Calculated properties

gaseous MnCp(C2Me2)(CO)2, C2Me2: 2-butyne; PBE0-D3(BJ); μ: 3.02 D; HOMO energy, E_HOMO: -5.73 eV; computed HOMO/LUMO gap, ΔE_H-L: 5.43 eV; zero-point energy (ZPE): 498.5 kJ mol⁻¹; S°(298 K): 498 J/(mol K); harmonic ν̃ of the most intense IR band: 2075 cm⁻¹
gaseous Hf(Si(OH)3)Cp2Cl; ωB97X-D3(BJ); μ: 2.38 D
gaseous HfH; PBE0-D3(BJ) (remark: spin-orbit coupling is treated only roughly); μ: 1.41 D; HOMO energy, E_HOMO: -4.67 eV; computed HOMO/LUMO gap, ΔE_H-L: 2.86 eV; zero-point energy (ZPE): 10.1 kJ mol⁻¹; S°(298 K): 218 J/(mol K); harmonic ν̃ of the most intense IR band: 1684 cm⁻¹
gaseous Mo(CH3)F4; ωB97X-D3(BJ); μ: 1.88 D